Computed values

With r2SCAN+U, we obtain for Sr2CoO2Cl2 [I4/mmm] (at 300 K) a median phonon group velocity (heat-carrying modes, minimum-κ direction) of 1.6 km/s and a median phonon lifetime (heat-carrying modes, minimum-κ direction) of 8.7 ps.
With DFT-r2SCAN, we obtain for SrPtO3 [Cmcm] (at 600 K) a median phonon group velocity (heat-carrying modes, κ$_{max}$ direction) of 2.5 km/s and a κ-weighted median phonon lifetime for transport along the most conductive direction of 6.3 ps.
With r2SCAN+U, we obtain for SrFe(PO$_{4}$)F$_{2}$ [P2$_{1}$/c] (T = 300 K) a median phonon group velocity (heat-carrying modes, κ$_{max}$ direction) of 1.4 km/s and a κ-weighted median phonon lifetime for transport along the most conductive direction of 0.94 ps.
With r2SCAN+rVV10, we obtain for As$_{2}$Se$_{3}$ [C2/m] (T = 300 K) a median phonon group velocity (heat-carrying modes, κ$_{max}$ direction) of 1.5 km/s and a κ-weighted median phonon lifetime for transport along the most conductive direction of 4.4 ps.
Calculations on BaRu$_{2}$O$_{6}$ [P$\bar{3}$1m] (T = 600 K) with DFT-r2SCAN yield a median phonon group velocity (heat-carrying modes, κ$_{max}$ direction) of 2.1 km/s and a κ-weighted median phonon lifetime for transport along the most conductive direction of 2.8 ps.
With r2SCAN+rVV10, we obtain for BiSbSe3 [Pnma] (at 300 K) a median phonon group velocity (heat-carrying modes, minimum-κ direction) of 0.73 km/s and a median phonon lifetime (heat-carrying modes, minimum-κ direction) of 17 ps.
With r2SCAN+rVV10, we obtain for TlAgUSe$_{3}$ [Cmcm] (T = 300 K) a median phonon group velocity (heat-carrying modes, minimum-κ direction) of 0.90 km/s and a median phonon lifetime (heat-carrying modes, minimum-κ direction) of 9.3 ps.
Calculations on Ca$_{3}$AlP$_{3}$ [Pnma] (T = 300 K) with DFT-r2SCAN yield a median phonon group velocity (heat-carrying modes, minimum-κ direction) of 1.9 km/s and a median phonon lifetime (heat-carrying modes, minimum-κ direction) of 6.9 ps.
Calculations on SrCuCrS$_{3}$ [P2$_{1}$/m] (T = 600 K) with DFT-r2SCAN yield a median phonon group velocity (heat-carrying modes, κ$_{max}$ direction) of 2.0 km/s and a κ-weighted median phonon lifetime for transport along the most conductive direction of 3.5 ps.
Calculations on BaO7Te2Zn [Ama2, no. 40] (at 600 K) with DFT-r2SCAN yield a median phonon group velocity (heat-carrying modes, minimum-κ direction) of 2.0 km/s and a median phonon lifetime (heat-carrying modes, minimum-κ direction) of 7.9 ps.
Calculations on Mg$_{7}$NiSi$_{4}$O$_{16}$ [P$\bar{1}$] (T = 300 K) with r2SCAN+U yield a median phonon group velocity (heat-carrying modes, minimum-κ direction) of 3.1 km/s and a median phonon lifetime (heat-carrying modes, minimum-κ direction) of 10 ps.
Calculations on Nb$_{2}$C [Pnma] (T = 600 K) with DFT-r2SCAN yield a median phonon group velocity (heat-carrying modes, κ$_{max}$ direction) of 1.9 km/s and a κ-weighted median phonon lifetime for transport along the most conductive direction of 25 ps.